compound, case, functional, remark, transition-state energy referenced to the reactants at infinite separation [eV], activation barrier from the adsorbed state [eV], "change in transition-state energy due to the inhibitor (inhibited − uninhibited, most favorable site on each) [eV]", "reaction energy to the adsorbed products, relative to the separated reactants [eV]", energy of the separated products relative to the separated reactants [eV]
amorphous Si3N4 with 4.3 NH2 and 4.3 NH per nm², "reaction Mo(CO)6 → Mo(CO)5* + CO at a full inhibitor layer of hexafluoroacetylacetone (enol) (bound by Hhfac + NH2* → C5HO2F6* + NH3; 1.7 per nm²), 1.16 nm² cell", optB88-vdW//r²SCAN+rVV10, not checked against measurements; its edge-sharing tetrahedra may be unusually reactive; one patch of a glass that a learned potential made; the slab has a lower form, 1.40, 2.05, 0.97, 1.28, 0.99